1. intermetallic Ti$_{2}$Pd$_{5}$ [P$\bar{1}$, no. 2], neutral vacancy on the Pd sublattice (next to 9 Pd and 3 Ti), 28-atom cell: mBEEF density of states within about 0.4 eV of the Fermi level 0.680 states/eV per atom
2. Al$_{3}$InPAsSb$_{2}$ [Amm2, no. 38]: HSE06 calculated band gap 1.01 eV
3. strontium tungsten fluoride SrWF$_{5}$ [C2/c, no. 15]: HSEsol calculated gap between filled and empty levels 0.000 eV
4. InGa$_{7}$PSb$_{7}$ [Cm, no. 8]: r2SCAN lattice constant a 28.24 Å, lattice constant b 4.321 Å, lattice constant c 7.470 Å
5. magnesium vanadium chloride MgV$_{2}$Cl$_{6}$ [C2/m, no. 12]: r²SCAN+D3(BJ) (remark: not the ground state) lattice constant a 13.09 Å, lattice constant b 3.618 Å, lattice constant c 8.500 Å
6. K$_{2}$HF [R$\bar{3}$m, no. 166]: PBEsol mean electron effective mass 0.56 electron masses
7. sodium lithium manganese chloride NaLiMn$_{2}$Cl$_{6}$ [R3, no. 146]: r²SCAN+rVV10 volume 21.4 Å³ per atom
8. Bi$_{4}$S$_{5}$Se (0 1 0) surface [C2/m, no. 12], 4.0 Å film: HSE06 electron affinity 3.96 eV
9. intermetallic TaTcIrAl [F$\bar{4}$3m, no. 216]: r2SCAN density of states within about 0.4 eV of the Fermi level 0.045 states/eV per atom
10. K2B2S7 [P-1], neutral K vacancy, 44-atom cell, from the pure elements: PBEsol (remark: doubtful: it relaxed to a cell whose proportions differ from the given one's by over 8%) formation energy 3.54 eV
11. Al$_{2}$PAs [R3m, no. 160], neutral P on the As site (site 2 of 4), 48-atom cell, from the pure elements: PBEsol formation energy -0.30 eV
12. intermetallic CoPdNi (0 0 1) surface [C2/m, no. 12], 10.1 Å film: PBEsol net magnetic moment 0.97 μB per atom
13. scandium molybdenum oxide ScMoO$_{2}$ [R$\bar{3}$m, no. 166], (10$\bar{1}$0)-oriented surface, 8.7 Å film: r2SCAN (remark: doubtful: the cells may differ in a second way, such as a distortion that only some of them made, so their differences needn't come from the stated change) surface energy 0.77 J/m²
14. V6W5Mo [Immm], (001) surface, 12.9 Å film: r²SCAN+SOC density of states within about 0.2 eV of the Fermi level 0.873 states/eV per atom
15. platinum nickel silver oxide PtNi$_{2}$Ag$_{3}$O$_{6}$ [C2/m, no. 12], (0 1 0)-oriented surface, 9.0 Å film: r2SCAN work function 5.22 eV
16. intermetallic MgRh$_{2}$Pt [P4/mmm, no. 123], neutral vacancy on the Mg sublattice, 32-atom cell, from the pure elements: PET-OMAD-S (machine-learned potential) formation energy 3.08 eV
17. barium zirconium ruthenium oxide Ba$_{2}$ZrRuO$_{6}$ [Fm$\bar{3}$m, no. 225], neutral vacancy on the Ba sublattice, 30-atom cell: r2SCAN mean outward shift of the defect site's first shell of neighbours 0.043 Å, largest shift of a host atom 0.116 Å
18. tantalum molybdenum boride TaMoB, (001) slab, about 8 Å thick (on the ordered crystal's own axes): r2SCAN density of states within about 0.2 eV of the Fermi level 0.642 states/eV per atom
19. CaHf2Ir2 [I4/mmm], Zr substituting for Hf, 1 in 10: r²SCAN+SOC density of states within about 0.4 eV of the Fermi level 0.565 states/eV per atom
20. scandium indium nitride Sc$_{2}$InN$_{3}$ [Cmcm, no. 63], (0 0 1)-oriented surface, 4.5 Å film: HSE06 electron affinity 2.13 eV
21. intermetallic TiPdNi$_{4}$ [F$\bar{4}$3m, no. 216], neutral vacancy on the Ni sublattice, 24-atom cell, from the pure elements: HSE06 (remark: doubtful: it includes the strain energy of another functional's geometry) formation energy -0.72 eV
22. yttrium nickel arsenide Y$_{2}$NiAs$_{2}$ [P6$_{3}$/mmc, no. 194]: r2SCAN density of states within about 0.4 eV of the Fermi level 0.267 states/eV per atom
23. intermetallic YAuAgIn, (110) slab, about 10 Å thick, with Cd for the outermost Ag: vdW-DF-C09 density of states within about 0.2 eV of the Fermi level 0.541 states/eV per atom
24. intermetallic Ti$_{4}$CoCu$_{3}$ (1 0 0) surface [I4mm, no. 107], 8.6 Å film: r2SCAN surface energy 1.86 J/m²
25. K$_{2}$Li$_{4}$LuScSb$_{4}$ [C2/m, no. 12]: PBEsol volume 25.6 Å³ per atom
26. chromium gold gallium carbide Cr$_{4}$AuGaC$_{2}$ [P$\bar{6}$m2, no. 187], (11$\bar{2}$0)-oriented surface, 4.3 Å film: r2SCAN (remark: doubtful) work function 4.05 eV
27. Pb$_{4}$SnSSe$_{4}$ (1 0 0) surface [I4/m, no. 87], 9.5 Å film: LDA ionization potential 4.71 eV
28. Ta4NbCN4 [P3m1], neutral Ta vacancy (site 2 of 4), 40-atom cell: HSE06 density of states within about 0.4 eV of the Fermi level 0.264 states/eV per atom
29. sodium thorium arsenide Na$_{2}$ThAs$_{2}$ [P$\bar{3}$m1, no. 164], neutral vacancy on the Th sublattice, 45-atom cell: HSE06 calculated widest gap near the Fermi level 1.095 eV, calculated gap between filled and empty levels 0.000 eV, net spin moment of the cell 4 μB, largest spin moment on one atom 0.380 μB
30. LaTi2Ga4, (100) film, about 14 Å thick (on the ordered crystal's own axes): HSE06 density of states within about 0.2 eV of the Fermi level 0.740 states/eV per atom
31. barium zinc silicide Ba$_{2}$ZnSi$_{3}$ [Fmmm, no. 69], neutral vacancy on the Ba sublattice (next to 8 Si and 4 Zn), 24-atom cell: HSE06 density of states within about 0.4 eV of the Fermi level 0.253 states/eV per atom
32. zirconium manganese germanide ZrMnGe [Pnma, no. 62], (0 1 0)-oriented surface, 7.4 Å film: rev-vdW-DF2 (remark: doubtful: it includes the strain energy of another functional's geometry) surface energy 2.21 J/m²